| crystal | symmetry | case | method | remark | surface formation energy [J/m²] |
|---|---|---|---|---|---|
| rock-salt manganese(II) oxide (001) surface | - | 8.7 Å thick film | PET-OMat-S (machine-learned potential) | not the ground state | 0.54 |
| tetragonal germanium disulfide (110) surface | I-42d | 7.9 Å thick film | PET-OMat-S (machine-learned potential) | - | 0.46 |
| trigonal HfSiC2 (11-20) surface | P3m1 | 8.3 Å thick film | GGA-PBE | doubtful: it includes the strain energy of another functional's geometry | 1.58 |
| zincblende magnesium selenide (110) surface | - | 10.5 Å thick film | PBEsol+D3 | doubtful: it includes the strain energy of another functional's geometry | 0.71 |
| monoclinic niobium diarsenide (100) surface | C2/m | 8.1 Å thick film | GGA-PBEsol | - | 1.61 |
| ZnAuGe2 | Pmn21 | (100) surface, 4.0 Å film | revPBE | doubtful: it includes the strain energy of another functional's geometry | 0.41 |
| monoclinic ordered Ta0.5Nb0.5C (100) surface | C2/m | 4.4 Å thick film | r²SCAN | doubtful: it includes the strain energy of another functional's geometry | 1.69 |
| orthorhombic InGaSTe (100) surface | Pmn21 | 6.1 Å thick film | DFT-LDA | doubtful: it includes the strain energy of another functional's geometry | 0.63 |
| monoclinic Ru5Rh2 (100) surface | C2/m | 8.8 Å thick film | PET-OMat-S (machine-learned potential) | - | 2.60 |
| tetragonal MnAu4 (110) surface | I4/m | 9.1 Å thick film | GGA-PBEsol | - | 1.42 |
| orthorhombic ZrTiN (100) surface | Cmmm | 6.9 Å thick film | r2SCAN+SOC | doubtful: it includes the strain energy of another functional's geometry | 2.07 |
| Pd2AuSn2 | P3m1 | (11-20) surface, 6.7 Å film | WC | doubtful: it includes the strain energy of another functional's geometry | 1.03 |